Calculated properties

loss of F⁺ from gas-phase AsF3⁺ leaving neutral AsF2 / ωB97M-V//ωB97X-D3(BJ) (remark: not checked against measurements) / energy of dissociation at 0 K: 10.07 eV
gas-phase reaction SiH3Cl → SiH2Cl + H / ωB97M(2)//PBE0-D3(BJ) / bond strength as the dissociation enthalpy at T = 298 K: 386.3 kJ mol⁻¹
H2PO4⁻-induced splitting of MoO2(OH)-OMoO2OH (MoO3 model cluster) at its Mo–O bond under aqueous conditions, 3 extra explicit H2O, [etchant] = 1 M, incoming ligand coordinates to the metal first / ωB97M-V/SMD//B3LYP-D4 (remark: this method missed its lab check; the vibrations don't confirm a saddle; includes the metal's uptake of water; the metal may hold too few waters; forms with a further bridge, which can be much lower, were left out) / relative electronic energy of TS2 (Mo-O scission, separated reactants as zero): -64.3 kJ mol⁻¹
monoclinic (P21/c) ZrO2 with La on 6.25% of the cation sites and compensating vacancies on 1.56% of the O sites, clamped to the polar phase's (111) plane at +3% biaxial strain, in its own lowest orientation, one quasi-random Zr30La2O63 cell / r2SCAN+rVV10 / CN_eff(La): 6.1 / mean La bond length: 2.379 Å / CN_eff(Zr): 6.6 / mean Zr bond length: 2.145 Å / CN_eff(O): 3.3 / mean O bond length: 2.148 Å
clean tungsten (110) surface, tetrakis(ethylmethylamido)hafnium adsorbed on a full inhibitor layer of butanal (bound by butanal → C4H7O* + ½ H2; 4.0 per nm²), in-plane cell area 1.48 nm² / transition-state theory on r2SCAN+rVV10 (remark: not checked against measurements; with estimated vibrations) / log10 k_des (k_des in s⁻¹) for desorption of the intact molecule at 150 °C: 12.9
Tl-substituted SiGe (F-43m, 1.56% Tl occupancy on the Ge site, 3.7×10²⁰ cm⁻³), ordered alloy supercell, periodic charge-neutral doping, pristine r2SCAN lattice constants, SOC not included / TASK on r2SCAN geometries (remark: not checked against measurements) / distance of EF below the VB edge (undoped host, equal number of holes, jellium countercharge): 0.213 eV
MoOI2* on O-precovered Mo(110), 10.7 O nm⁻², slab cell with a surface area of 1.12 nm² / r2SCAN+rVV10//rev-vdW-DF2 (remark: the same calculation in rev-vdW-DF2 missed its lab check on clean surfaces; the layer rearranges into a higher form than its reference, and a lower one may exist; an adsorbed state may be short-lived; the layer has a lower arrangement that the search missed) / ΔE_ads (negative for stable adsorption): -4.08 eV / ΔΔE_ads vs. clean surface (positive = weaker binding): 2.45 eV
α-quartz silicon dioxide (space group P3221, no. 154), P substituting for Si complexed with N substituting for O, charge -1, spin 1/2, about C1 symmetry, nucleus: O with 1 Si at 1.60 Å and 1 P at 1.71 Å, 1.71 Å from the atom with the most spin / r2SCAN on HSE06 geometries (remark: this charge is never the stable one; in a test radical the isotropic part was over 25% off the all-electron value) / ¹⁷O isotropic hyperfine coupling constant: -122 MHz / anisotropic part b of the ¹⁷O hyperfine interaction (A∥ = a_iso + 2b): -29.1 MHz